Calculated properties

formula & functional & remark & distance to the nearest Pt atom (at its lowest site) [Å] & height above the clean surface's outermost atom (at its lowest site) [Å] & Bader charge (at its lowest site) [e] & magnitude of its Hirshfeld spin moment (at its lowest site) [μB] & energy in the hcp hollow less that in the fcc hollow [eV] \\
\hline
a single Mg adatom on Pt(111) & r2SCAN+rVV10 & the program warned about an electronic state & 2.54 & 1.96 & 1.47 & 0.00 & -0.040 \\